the reaction MoOCl* → MoCl* + O* on Mo/Si-terminated tetragonal MoSi2(110) / optB88-vdW//rev-vdW-DF2 (remark: this method puts whole depositions too far uphill) / ΔEr (each adsorbed species calculated separately) 0.71 eV
reaction Ru(PhEt)(chd)* + O* → Ru(cyclo[CH2CHCHCHCHCH])(PhEt)* + OH* on Ru(10-11), PhEt: ethylbenzene, chd: 1,3-cyclohexadiene / RPBE//rev-vdW-DF2 (remark: this method puts whole depositions too far uphill; an adsorbed state has a lower form, perhaps behind a barrier; an adsorbate's ring lies on the surface, and has nearly left its metal) / ΔEr (each adsorbed species calculated separately) -1.56 eV
surface reaction CH3CHCH2* → CH3CCH2* + H* over η2-CuAl(001) (Al/Cu termination, b < c < a setting) / optB88-vdW//rev-vdW-DF2 (remark: not checked against measurements) / ΔEr (each adsorbed species calculated separately) 0.68 eV
CH2CHCHC* → CHCHCHC* + H* on θ-CuAl2(101) (Al/Cu-terminated) / optB88-vdW//rev-vdW-DF2 (remark: not checked against measurements; the surface itself rearranges) / ΔEr (each adsorbed species calculated separately) 0.26 eV
hydrogen-terminated germanium (110) with one Ge-H bond per top-layer atom, etch step (*Ge)(*GeH)GeBr2 + HBr(g) → (*Ge)GeBr3 + *GeH2 (HBr breaking the Ge-Ge chain bond; once the site has reacted with 1 HBr), simulation box with 1.36 nm² in-plane area / RPBE//r²SCAN+rVV10 (remark: not checked against measurements; other bonds change too) / E_rxn (product minus isolated reactants) -0.45 eV
Si(100)-(2×1), with one H on each dimer atom, etch step H(g) → H (on the site's neighbour Si), with the surface's Si-Si parted (the first reaction of H• near the Si-Si back bond of (*Si)2(*SiH)SiH; biaxially strained by -2%), 1.14 nm² cell / RPBE//r²SCAN+rVV10 (remark: not checked against measurements) / E_rxn (product minus isolated reactants) -0.87 eV
GeO2 in non-crystalline form, reaction Ge-O + HCl → Ge-Cl + H-O of one molecule with one Ge-O bond, breaking one 1.75 Å bond, chosen for its low saddle-point energy, between an attacked Ge with 4 O ligands and a leaving O linking 2 Ge at an angle of 119° / r²SCAN+rVV10 (remark: this method missed its lab check on reaction energies; a learned potential made the glass) / ΔE_rxn (vs. free molecule + empty glass, negative = favourable) -0.45 eV
reaction HI* → H* + I* on Rh(111) precovered with 1.9 (Cp) per nm², slab area 1.57 × 10⁻¹⁴ cm² per cell / optB88-vdW//rev-vdW-DF2 (remark: not checked against measurements) / ΔEr (each adsorbed species calculated separately) -1.99 eV
cyclo[C(CH3)CH2CH2CH2CH2]* + * → cyclo[C(CH3)CH2CH2CH2CH]* + H* over Ir(100) / RPBE//rev-vdW-DF2 (remark: not checked against measurements) / ΔEr (each adsorbed species calculated separately) -0.53 eV
the reaction Ru(CH3)Cl(CO)3* → RuCl(CO)3* + CH3* on Al/Ru-terminated RuAl(110) / r²SCAN+rVV10//rev-vdW-DF2 (remark: this method puts whole depositions too far uphill; the slab's lower magnetic state isn't used) / ΔEr (each adsorbed species calculated separately) -0.16 eV
β-Si3N4(0001) with 6.0 NH2 and 6.0 NH per nm², reaction N-H* + N-Ti(OiPr)3* → (N)2Ti(OiPr)2* + iPrOH (later ligand exchange; following N-H* + Ti(OiPr)4 → N-Ti(OiPr)3* + iPrOH; the grafted Ti is bonded to one NH of the surface), 1.50 nm² cell / rev-vdW-DF2//r²SCAN+rVV10 (remark: not checked against measurements; may be largely strain) / energy of the separated products relative to the initial state 1.46 eV / energy change to the adsorbed products, before desorption 0.87 eV / ΔE_des (gaseous product) 0.59 eV
reaction H2* → 2 H* on Ni-terminated δ-Ni2Si(100) (axes b < a < c) precovered with 2.9 PF3 per nm², slab area 1.05 × 10⁻¹⁴ cm² per cell / rev-vdW-DF2 (remark: not checked against measurements) / ΔEr (each adsorbed species calculated separately) -0.03 eV
otherwise hydrogen-terminated Si(110) surface, reaction SnH3* + H* → SnH2* + H2(g) (elimination from an adsorbed fragment; the group's H leaves with the other site's H) at two bonded surface atoms (Ge-SnH3 and Ge-H), simulation box cross-sectional area: 1.25 nm2 / rev-vdW-DF2//r²SCAN+rVV10 (remark: not checked against measurements; the path's product lies well above the lowest) / energy of the separated products relative to the initial state 1.12 eV / energy change to the adsorbed products, before desorption 1.04 eV / ΔE_des (gaseous product) 0.08 eV
SiF2N(CH3)2* → N(CH3)2* + SiF2* on Si/Ti-terminated Ti5Si3(0001) / optB88-vdW//rev-vdW-DF2 (remark: not checked against measurements; the program warned about an electronic state) / ΔEr (each adsorbed species calculated separately) 0.01 eV
elementary step H2O* → OH* + H* on (CH3)3CN-covered Mo(321) with 3.0 preadsorbed (CH3)3CN per nm², slab area 1.67 × 10⁻¹⁴ cm² per cell / r²SCAN+rVV10//rev-vdW-DF2 (remark: not checked against measurements; the layer rearranges into a lower form than its reference; the layer has a lower arrangement that the search missed; the search may have missed a lower arrangement of the layer) / ΔEr (each adsorbed species calculated separately) -1.93 eV
the reaction H2* → 2 H* on Al/Co-terminated CoAl(110) precovered with 7.7 Cl per nm², 0.91 nm² cell / optB88-vdW//rev-vdW-DF2 (remark: not checked against measurements; it may split as it lands) / ΔEr (each adsorbed species calculated separately) -0.81 eV
amorphous SiO2 with one OH group to six Si (modelled as Si36O75H6), reaction Si-OH + H2S → Si-SH + H2O of one molecule with one Si-OH bond, at one 1.61 Å bond picked as typical, with the attacked Si bonded to 4 O, and the leaving O to 1 H and 1 Si at an angle of 120° to the bond / PBE0-D3(BJ) on r²SCAN+rVV10 geometries (remark: the same calculation in r2SCAN+rVV10 missed its lab check on reaction energies; the glass is a bond-switching model) / ΔE_rxn (vs. free molecule + empty glass, by-product removed to the gas phase, negative = favourable) 0.53 eV
α-cristobalite SiO2(101) slab with 4.9 single Si–OH groups per square nanometer of surface, reaction O-Sc(C5H5)2* + H2O → O-Sc(C5H5)(OH)* + CpH (co-reactant's ligand exchange; following O-H* + ScCp3 → O-Sc(C5H5)2* + CpH; the grafted Sc is bonded to one O and one OH of the surface), simulation box cross-sectional area: 1.63 nm2 / HSE06-D3(BJ)//r²SCAN+rVV10 (remark: not checked against measurements) / reaction energy with reactants and products at infinite separation 0.26 eV / energy of reaction ΔEr at the most favourable site studied (reactants and products both separated) -0.46 eV / relative energy of the adsorbed product state before desorption (separated reactants = 0) -0.47 eV / ΔE_des (gaseous product) 0.73 eV
reaction Hf(CH3O)(MeCp)2(CH3)(NH3)* → Hf(CH3O)(MeCp)2(CH3)(NH2)* + H* on Hf/N-terminated HfN(100) / optB88-vdW//rev-vdW-DF2 (remark: this method puts whole depositions too far uphill) / ΔEr (each adsorbed species calculated separately) -0.33 eV
the reaction Al(C2H5)* + H* → Al* + C2H6* on Al-terminated NiAl(100) / r²SCAN+rVV10//rev-vdW-DF2 (remark: this method puts whole depositions too far uphill) / ΔEr (each adsorbed species calculated separately) 0.37 eV
dissociation of adsorbed SiH2 into adsorbed SiH and H on the Co/Si-terminated CoSi2(110) surface / r²SCAN+rVV10//rev-vdW-DF2 (remark: not checked against measurements) / ΔEr (each adsorbed species calculated separately) -0.53 eV
CH3N(CH)CH(a) → CH3NCH(a) + CH(a) on the platinum (111) surface / rev-vdW-DF2 (remark: not checked against measurements) / ΔEr (each adsorbed species calculated separately) -0.45 eV
Hf2Si2O5N2 in non-crystalline form, reaction Hf-O + HBr → Hf-Br + H-O of one molecule with one Hf-O bond, mean from a sample of 3 typical bonds / PBE0-D3(BJ) on r²SCAN+rVV10 geometries (remark: the same calculation in r2SCAN+rVV10 missed its lab check on reaction energies; a learned potential made the glass; the search is unsure in glasses with a metal; many such bonds gave no path; at some sites the attacked bond doesn't fully break) / ΔE_rxn (vs. free molecule + empty glass, negative = favourable) 1.31 eV
RhCl2* dissociation to RhCl* and Cl* on the Al/Rh-terminated RhAl(110) surface at a preadsorbed AlCl coverage of 5.9 nm⁻², slab area 1.01 × 10⁻¹⁴ cm² per cell / rev-vdW-DF2 (remark: this method puts whole depositions too far uphill; the layer rearranges into a higher form than its reference, and a lower one may exist; an adsorbed state may be short-lived) / ΔEr (each adsorbed species calculated separately) -2.64 eV
CH3NC(CH3)N(ads) → CH3CNCH3(ads) + N(ads) on NiSi(010) (Ni/Si termination, b < a < c) / rev-vdW-DF2 (remark: not checked against measurements) / ΔEr (each adsorbed species calculated separately) -0.44 eV
α-AlF3(01-12) at its fivefold-coordinated site, ligand transfer F* + SiBr4 → Br* + SiFBr3, which hands Br to a top Al atom (originally bonded to 5 F), periodic surface cell, 1.92 nm² in area / ωB97M-V//r²SCAN+rVV10 (remark: not checked against measurements; the ligand ends on another atom) / ΔE (most strongly bound state found → separated products) 1.09 eV
Al(CH3)3* → Al(CH3)2* + CH3* on Al3Ta(110) with Al termination and a N(CH3)2 precoverage of 3.6 per nm², slab area 1.4 × 10⁻¹⁴ cm² per cell / optB88-vdW//rev-vdW-DF2 (remark: this method puts whole depositions too far uphill; it may split as it lands; the layer rearranges into a higher form than its reference, and a lower one may exist) / ΔEr (each adsorbed species calculated separately) -0.13 eV
hydroxylated monoclinic ZrO2(001), with 7.5 bridging OH per nm², etch step *Zr + *OH + HF(g) + NH3(g) → *Zr-F + H2O(g) + NH3(g) (HF turning OH into H2O, with NH3 as the proton's relay), 1.07 nm² cell / r²SCAN+rVV10 (remark: not checked against measurements; the product is barely a minimum) / relative energy of the adsorbed product state (separated reactants = 0) -1.64 eV
the reaction Al(C2H5)* → Al* + C2H5* on Al-terminated D023-ZrAl3(110) / optB88-vdW//rev-vdW-DF2 (remark: this method puts whole depositions too far uphill) / ΔEr (each adsorbed species calculated separately) 0.09 eV
the reaction SiF* → F* + Si* on Si-terminated tetragonal WSi2(112) precovered with 4.8 Cl per nm², 1.24 nm² cell / rev-vdW-DF2 (remark: not checked against measurements; the surface itself rearranges; the layer rearranges into a higher form than its reference, and a lower one may exist) / ΔEr (each adsorbed species calculated separately) 0.11 eV
reaction Si3H8* → SiH3SiH2* + SiH3* on Si-terminated C54-TiSi2(111) precovered with 1.7 C6H6 per nm², slab area 1.82 × 10⁻¹⁴ cm² per cell / optB88-vdW//rev-vdW-DF2 (remark: not checked against measurements; a pose with a barely broken bond is lower; an adsorbed state may be short-lived; it may split as it lands) / ΔEr (each adsorbed species calculated separately) -0.46 eV
ZnF2(110) with one added ZnF2 unit, ligand transfer F* + SiCl2(CH3)2 → Cl* + SiFCl(CH3)2, which hands Cl to the added Zn atom (originally bonded to 5 F), 1.65 nm² cell / r²SCAN+rVV10 (remark: not checked against measurements; the product has a lower form) / ΔE (separated reactants → separated products) -0.44 eV / E_des(product) 1.34 eV